Calculated properties

[hybrid DFT (HSE06)] monoclinic HfO2 [P21/c], vacancy of Hf, net spin 0 μB at charge -2 and 1 μB at charge -3, in a metastable form at charge -3 (remark: one charge is never the lowest (negative U); from an extrapolated curve; such values missed their lab check): relaxation energy in charge state -2, from the equilibrium geometry of charge state -3 = 2.99 eV
[hybrid DFT (HSE06)] β-Si3N4 [P63/m], vacancy of N next to a vacancy of Si, on the N site with 3 Si neighbours at a mean 1.73 Å, net spin 1 μB at charge -2 and 0 μB at charge -3 (remark: one charge is never the lowest (negative U); such values missed their lab check): relaxation energy in charge state -2, from the equilibrium geometry of charge state -3 = 0.70 eV, electron–phonon coupling strength (Huang–Rhys factor) in charge state -2, from the geometry of charge state -3 = 11, effective phonon energy ħΩ in charge state -2, along the -2/-3 configuration coordinate = 51 meV, relaxation energy in charge state -3, from the equilibrium geometry of charge state -2 = 0.88 eV, electron–phonon coupling strength (Huang–Rhys factor) in charge state -3, from the geometry of charge state -2 = 14, effective phonon energy ħΩ in charge state -3, along the -2/-3 configuration coordinate = 56 meV
[DFT (r2SCAN)] disilicon dinitride oxide (Si2N2O) [Cmc21], vacant O site, total magnetization (μB): 0 for q = +2, 1 for q = +1 (remark: one charge is never the lowest (negative U); such values missed their lab check): relaxation energy in charge state +2, from the equilibrium geometry of charge state +1 = 1.69 eV, electron–phonon coupling strength (Huang–Rhys factor) in charge state +2, from the geometry of charge state +1 = 55, effective phonon energy ħΩ in charge state +2, along the +2/+1 configuration coordinate = 27 meV, relaxation energy in charge state +1, from the equilibrium geometry of charge state +2 = 2.23 eV, electron–phonon coupling strength (Huang–Rhys factor) in charge state +1, from the geometry of charge state +2 = 62, effective phonon energy ħΩ in charge state +1, along the +2/+1 configuration coordinate = 33 meV
[HISS] diamond (carbon), substitutional Be impurity, total magnetization (μB): 3 for q = +1, 2 for q = 0 (remark: the spin is unsure; such values missed their lab check): relaxation energy in charge state +1, from the equilibrium geometry of charge state 0 = 0.29 eV, electron–phonon coupling strength (Huang–Rhys factor) in charge state +1, from the geometry of charge state 0 = 2.8, effective phonon energy ħΩ in charge state +1, along the +1/0 configuration coordinate = 104 meV, relaxation energy in charge state 0, from the equilibrium geometry of charge state +1 = 0.36 eV, electron–phonon coupling strength (Huang–Rhys factor) in charge state 0, from the geometry of charge state +1 = 2.8, effective phonon energy ħΩ in charge state 0, along the +1/0 configuration coordinate = 127 meV
[hybrid DFT (HSE06)] monoclinic gallia, C at the O position, on O bonded to 3 Ga at 1.91 Å on average, magnetization 1 μB per cell at charge +3 and 0 μB per cell at charge +2, not the lowest-energy form at charge +3 (remark: it has rearranged away from the named sites; one charge is never the lowest (negative U); such values missed their lab check): relaxation energy in charge state +3, from the equilibrium geometry of charge state +2 = 1.30 eV, electron–phonon coupling strength (Huang–Rhys factor) in charge state +3, from the geometry of charge state +2 = 37, effective phonon energy ħΩ in charge state +3, along the +3/+2 configuration coordinate = 30 meV, relaxation energy in charge state +2, from the equilibrium geometry of charge state +3 = 1.47 eV, electron–phonon coupling strength (Huang–Rhys factor) in charge state +2, from the geometry of charge state +3 = 36, effective phonon energy ħΩ in charge state +2, along the +3/+2 configuration coordinate = 37 meV
[HISS] c-indium sesquioxide, vanadium at the In position, 6-coordinate In site, mean In–O bond length 2.19 Å, spin-only moments 0 μB (charge +2) and 1 μB (charge +1) (remark: such values missed their lab check): relaxation energy in charge state +2, from the equilibrium geometry of charge state +1 = 1.16 eV, electron–phonon coupling strength (Huang–Rhys factor) in charge state +2, from the geometry of charge state +1 = 29, effective phonon energy ħΩ in charge state +2, along the +2/+1 configuration coordinate = 36 meV, relaxation energy in charge state +1, from the equilibrium geometry of charge state +2 = 1.36 eV, electron–phonon coupling strength (Huang–Rhys factor) in charge state +1, from the geometry of charge state +2 = 38, effective phonon energy ħΩ in charge state +1, along the +2/+1 configuration coordinate = 33 meV
[hybrid DFT (HSE06)] hexagonal gallium(III) nitride, Ga on the N site, total magnetization (μB): 2 for q = 0, 1 for q = -1 (remark: such values missed their lab check): relaxation energy in charge state 0, from the equilibrium geometry of charge state -1 = 0.54 eV, electron–phonon coupling strength (Huang–Rhys factor) in charge state 0, from the geometry of charge state -1 = 14, effective phonon energy ħΩ in charge state 0, along the 0/-1 configuration coordinate = 31 meV, relaxation energy in charge state -1, from the equilibrium geometry of charge state 0 = 0.53 eV, electron–phonon coupling strength (Huang–Rhys factor) in charge state -1, from the geometry of charge state 0 = 14, effective phonon energy ħΩ in charge state -1, along the 0/-1 configuration coordinate = 32 meV
[DD-r²SCAN] α-Al2O3 [R-3c], P on Al's site, net spin 0 μB at charge 0 and 1 μB at charge -1 (remark: from an extrapolated curve; such values missed their lab check): relaxation energy in charge state -1, from the equilibrium geometry of charge state 0 = 4.21 eV, electron–phonon coupling strength (Huang–Rhys factor) in charge state -1, from the geometry of charge state 0 = 88
[DFT (r2SCAN)] diamond cubic Si [Fd-3m], interstitial Y, net spin 0 μB at charge +3 and 1 μB at charge +2 (remark: such values missed their lab check): relaxation energy in charge state +3, from the equilibrium geometry of charge state +2 = 0.06 eV, electron–phonon coupling strength (Huang–Rhys factor) in charge state +3, from the geometry of charge state +2 = 2.1, effective phonon energy ħΩ in charge state +3, along the +3/+2 configuration coordinate = 30 meV, relaxation energy in charge state +2, from the equilibrium geometry of charge state +3 = 0.06 eV, electron–phonon coupling strength (Huang–Rhys factor) in charge state +2, from the geometry of charge state +3 = 2.0, effective phonon energy ħΩ in charge state +2, along the +3/+2 configuration coordinate = 29 meV
[hybrid DFT (HSE06)] 4H-carborundum, interstitial H atom neighboring an interstitial N atom, total magnetization (μB): 1 for q = +1, 0 for q = 0 (remark: such values missed their lab check): relaxation energy in charge state +1, from the equilibrium geometry of charge state 0 = 0.48 eV, electron–phonon coupling strength (Huang–Rhys factor) in charge state +1, from the geometry of charge state 0 = 5.6, effective phonon energy ħΩ in charge state +1, along the +1/0 configuration coordinate = 81 meV, relaxation energy in charge state 0, from the equilibrium geometry of charge state +1 = 0.51 eV, electron–phonon coupling strength (Huang–Rhys factor) in charge state 0, from the geometry of charge state +1 = 5.6, effective phonon energy ħΩ in charge state 0, along the +1/0 configuration coordinate = 86 meV
[HISS] alpha-quartz SiO2 [P3221], Mg on Si's site next to interstitial H, net spin 1 μB at charge 0 and 0 μB at charge -1 (remark: such values missed their lab check): relaxation energy in charge state 0, from the equilibrium geometry of charge state -1 = 1.39 eV, relaxation energy in charge state -1, from the equilibrium geometry of charge state 0 = 1.88 eV
[DFT (r2SCAN)] indium gallium zinc oxide (InGaZnO4) [P2/m], Fe at the Ga position, cation-ordered structure, total magnetic moment 4 μB for q = +1 and 5 μB for q = 0 (remark: from an extrapolated curve; such values missed their lab check): relaxation energy in charge state +1, from the equilibrium geometry of charge state 0 = 0.78 eV, electron–phonon coupling strength (Huang–Rhys factor) in charge state +1, from the geometry of charge state 0 = 16